Computed values

NaLa2Lu3 (space group P-3m1) by PBEsol => cell volume per atom 30.8 Å^3/atom
Ni2GaSi3 (space group C2221), (011)-oriented surface, NM calculation by r2SCAN => electron work function 4.74 eV